Simulation summary

[LDA on r2SCAN+rVV10 geometries] vacuum-separated ZrO2 (101) slab containing 6 cation planes and constructed from the tetragonal structure (space group P42/nmc), bare surfaces, dopants in the second cation plane, 1 Al_Zr and 1 F_O per 45 Å² cell, indexing cell 3.6 × 3.6 × 5.2 Å (remark: the same calculation in r2SCAN+rVV10 missed its lab check): energy of segregation from the centre of the film (negative if exothermic) = -0.168 eV per Al